Formula	Symmetry	Case	Functional	Remark	Result
Ag4 Hf4 Sc1 Y3	Cm, #8	-	r2SCAN+SOC	doubtful: it includes the strain energy of another functional's geometry	E_form -0.11 eV per atom
Hf2 Sn1	P6_3/mmc, #194	-	HISS	-	lowest zone-center optical phonon frequency (negative if imaginary) 69.94 1/cm
Ga1 In1 S6 Sc2	Pm, #6	-	rVV10	doubtful	me* 0.60 m_0
I4 K1 Rb2 Tl1	P2/m, #10	ε_[100] = -2.4%, uniaxial	DFT (PBEsol)	-	lowest zone-center optical phonon frequency (negative if imaginary) 20.77 1/cm; orientationally averaged electronic relative permittivity εr,∞ 3.483; directionally averaged long-wavelength refractive index 1.866